DFT results

| compound | space group | method | remark | result | measured |
|---|---|---|---|---|---|
| trigonal gadolinium aluminum tungsten oxide (GdAlWO₆) | P312, No. 149 | r2SCAN+U | the magnetic order is undecided | site magnetic moment (max.) 6.88 Bohr magnetons; magnetization 0.75 T; E(lowest non-FM order) − E(FM) 0.0 meV per magnetic atom | - |
| orthorhombic SiH₂Cl₂ | Cmcm, No. 63 | r2SCAN+D4 | - | V/N 20.9 Å³/atom | - |
| BeP2O4F4 | I4122 | r2SCAN+rVV10 | - | density ρ 1.28 g cm⁻³; signed distance to the hull of all other phases (positive above) 6 meV/atom; E_coh 5.09 eV/atom | - |
| hexagonal Rb3Sb | P63/mmc | HSE06 hybrid DFT | - | computed direct band gap 0.70 eV; density ρ 3.16 g cm⁻³ | Rb3Sb (cubic): density = 3.64 g/cm³ (X-ray density); Rb3Sb (cubic, Li3Bi type, Fm-3m): band gap = 1.0 eV (p-type) |
| monoclinic Na₂Li₃B₅O₁₀ | P2₁/c, No. 14 | r2SCAN meta-GGA | - | signed distance to the hull of all other phases (positive above) 26 meV/atom | - |
| tetragonal intermetallic PaAl₈ | I4/mmm, No. 139 | r2SCAN meta-GGA | - | density ρ 4.66 g cm⁻³; signed distance to the hull of all other phases (positive above) 94 meV/atom; E_coh 3.93 eV/atom; DOS at the Fermi level 0.68 per eV per atom | - |
| orthorhombic calcium chromium selenide (CaCr₂Se₄) | Imma, No. 74 | r2SCAN meta-GGA | - | V/N 22.6 Å³/atom | - |
| rhombohedral RbSbO₃ | R3̄, No. 148 | r2SCAN+rVV10 | - | ΔEf -1.80 eV/atom | - |
| rhombohedral intermetallic SrCaPd | R3m, No. 160 | r2SCAN meta-GGA | - | total magnetic moment per atom 0.00 Bohr magnetons per atom | - |
| rhombohedral intermetallic Hf₆Ru₃Au₄Sn₇ | R3, No. 146 | r2SCAN meta-GGA | - | V/N 22.6 Å³/atom | - |
| Tl4TiSe4 | P21/c | r2SCAN+rVV10 | - | bulk modulus 22 GPa | - |
| Cs3K2Os2O11 | P1 | r2SCAN meta-GGA | the magnetic order is undecided | total magnetic moment per atom 0.06 Bohr magnetons per atom | - |
| PrSeS | P21/c | DFT (PBEsol) | - | V/N 23.3 Å³/atom | - |
| orthorhombic cobalt iron sulfide (Co₂FeS₆) | Pnnm, No. 58 | DFT (PBE) | - | site magnetic moment (max.) 0.82 Bohr magnetons; magnetization 0.18 T; modulus of the electron spin polarization P(EF) 97 %; E(lowest non-FM order) − E(FM) 12 meV per magnetic atom | - |
| orthorhombic cesium manganese vanadium fluoride (Cs₂MnVF₆) | Pmma, No. 51 | r2SCAN+U | - | ΔEf -2.98 eV/atom | - |
| orthorhombic uranium manganese carbide (UMnC₂) | Pnma, No. 62 | r2SCAN meta-GGA | - | density ρ 11.20 g cm⁻³; signed distance to the hull of all other phases (positive above) 45 meV/atom; E_coh 6.15 eV/atom; DOS at the Fermi level 0.67 per eV per atom | - |